crystal & system & method & remark & initial-state contribution to the O 1s binding energy shift from the average over O atoms in the defect-free film [eV] & O 1s binding energy shift in the initial-state approximation, relative to the same atom without the defect [eV] \\
\hline
amorphous InGaZnO4 & O atom (bonded to 1 In and 2 Ga; 2.49 Å from the defect) at interstitial H (charge -1; as H on metal; nearest metals Ga at 1.9 Å, In at 1.9 Å, Ga at 3.2 Å, Ga at 3.2 Å and Ga at 3.4 Å) & r2SCAN meta-GGA & not checked against measurements; a learned potential made the glass; usually not the lowest form at this charge; includes a lasting rearrangement of the glass; without the cell's charged background, about 0.2 eV higher per unit of positive charge; with the core hole its sign may differ & -0.25 & -0.61 \\